1. C [Fd-3m], Pt on C's site, charge -2, spin 1, about C3v symmetry, nucleus: Pt with 7 C at 1.89 to 2.52 Å, part of the defect and with the most spin: HSE06 hybrid DFT (remark: transition-metal guests' couplings missed their lab check; the ground state is unsure; much of the isotropic part may be the PAW potential's error; the orbital term is left out, and may be large) principal ¹⁹⁵Pt hyperfine value (smallest in size) -217 MHz, principal ¹⁹⁵Pt hyperfine value (middle in size) -217 MHz, principal ¹⁹⁵Pt hyperfine value (largest in size) -914 MHz, core-polarization part of the isotropic ¹⁹⁵Pt hyperfine coupling -382 MHz